Calculated properties

formula & system & method & remark & result \\
\hline
amorphous SiO2 with 4.1 OH per nm² & tetrakis(dimethylamido)hafnium adsorbed on a full inhibitor layer of butylphosphonic acid (bound by BuPO3H2 + OH* → PC4H10O3* + H2O; 3.4 per nm²), less one molecule per cell,, 1.45 nm² cell & transition-state theory on rev-vdW-DF2//r²SCAN+rVV10 & not checked against measurements; one patch of a glass that a learned potential made; the slab has a lower form; with estimated vibrations & E$_{a}$(molecular desorption, 250 °C) in the Arrhenius rate law 1.13 eV; log10 k$_{des}$ (k$_{des}$ in s⁻¹) for desorption of the intact molecule at 150 °C 8.8; log10 k$_{des}$ (k$_{des}$ in s⁻¹) for desorption of the intact molecule at 250 °C 11.4 \\
bare W(110) & trimethylaluminium adsorbed on a full inhibitor layer of aniline (bound by aniline → C6H6N* + ½ H2; 2.0 per nm²), 1.48 nm² cell & transition-state theory on r²SCAN+rVV10 & not checked against measurements; with estimated vibrations & E$_{a}$(molecular desorption, 250 °C) in the Arrhenius rate law 1.51 eV; log10 of the prefactor of molecular desorption in s⁻¹ at 250 °C 19.3; log10 k$_{des}$ (k$_{des}$ in s⁻¹) for desorption of the intact molecule at 150 °C 1.3; log10 k$_{des}$ (k$_{des}$ in s⁻¹) for desorption of the intact molecule at 250 °C 4.8; log10 k$_{des}$ (k$_{des}$ in s⁻¹) for desorption of the intact molecule at 350 °C 7.1 \\
non-crystalline Si$_{3}$N$_{4}$ with 4.3 surface NH$_{2}$ and 4.3 surface NH per square nanometer & GeH4 adsorbed, cell footprint 1.16 nm² & transition-state theory on rev-vdW-DF2//r²SCAN+rVV10 & not checked against measurements; one patch of a glass that a learned potential made; the slab has a lower form & E$_{a}$(molecular desorption, 250 °C) in the Arrhenius rate law 0.19 eV; log10 k$_{des}$ (k$_{des}$ in s⁻¹) for desorption of the intact molecule at 150 °C 12.3; log10 k$_{des}$ (k$_{des}$ in s⁻¹) for desorption of the intact molecule at 250 °C 12.7; log10 k$_{des}$ (k$_{des}$ in s⁻¹) for desorption of the intact molecule at 350 °C 13.0 \\
bare Ru(0001) & methoxo(methyl)bis(methylcyclopentadienyl)hafnium adsorbed on a full inhibitor layer of butylphosphonic acid (bound by BuPO3H2 → PC4H10O3* + ½ H2; 5.7 per nm²), less one molecule per cell,, 1.57 nm² cell & transition-state theory on r²SCAN+rVV10 & not checked against measurements; the reference layer relaxed to a lower form; with estimated vibrations & E$_{a}$(molecular desorption, 250 °C) in the Arrhenius rate law 0.63 eV; log10 of the prefactor of molecular desorption in s⁻¹ at 250 °C 18.8; log10 k$_{des}$ (k$_{des}$ in s⁻¹) for desorption of the intact molecule at 150 °C 11.2; log10 k$_{des}$ (k$_{des}$ in s⁻¹) for desorption of the intact molecule at 250 °C 12.7 \\